DFT results

wolframite-type NbGaO4 by PBEsol → Hill shear modulus 78.51 GPa, Young's modulus (Voigt–Reuss–Hill average) 208.8 GPa, Voigt-Reuss-Hill Poisson ratio ν_VRH 0.330, longitudinal wave speed cL in a polycrystal 7.225 km s⁻¹, shear sound speed (polycrystalline) 3.641 km s⁻¹
MgScRhSn (space group F-43m) by PET-OMAD-S (machine-learned potential) → Hill shear modulus 21.11 GPa, Young's modulus (Voigt–Reuss–Hill average) 59.11 GPa, single-crystal elastic constant C11 106.9 GPa, single-crystal elastic constant C12 94.38 GPa, single-crystal elastic constant C44 44.60 GPa, Voigt-Reuss-Hill Poisson ratio ν_VRH 0.400
AlIn6P7 (space group R3m, no. 160) by PET-OMat-S (machine-learned potential) → Hill shear modulus 32.43 GPa, Young's modulus (Voigt–Reuss–Hill average) 82.64 GPa, single-crystal elastic constant C11 110.1 GPa, single-crystal elastic constant C12 39.13 GPa, single-crystal elastic constant C13 32.10 GPa, single-crystal elastic constant C33 121.8 GPa
InB3P2As2 (space group Cm) by r2SCAN → Hill shear modulus 86.14 GPa, Young's modulus (Voigt–Reuss–Hill average) 206.4 GPa, Voigt-Reuss-Hill Poisson ratio ν_VRH 0.198, Vickers hardness HV from an empirical formula 13.01 GPa, longitudinal wave speed cL in a polycrystal 6.955 km s⁻¹